When tungsten molybdenum nitride (WMoN$_2$) [Pmm2] is calculated with LDA (remark: doubtful: it includes the strain energy of another functional's geometry), the formation energy is -0.6 eV per atom.
We ran r²SCAN on gallium aluminum tin oxide (Ga$_2$Al$_2$SnO$_8$) [C2/m] (biaxially strained by -1% in the (100) plane) (remark: doubtful) and found that its hole mass (harmonic mean over directions) is 3.840 m_e.
We ran r²SCAN on a 2D slab of Al$_2$SeS and found that its electron affinity is 3.9 eV.
We ran MACE-MPA-0 (machine-learned potential) on cadmium vanadium oxide (CdVO$_3$) [Cmmm] and found that its lowest optical phonon at the zone centre (negative if imaginary) is -312.2 cm⁻¹.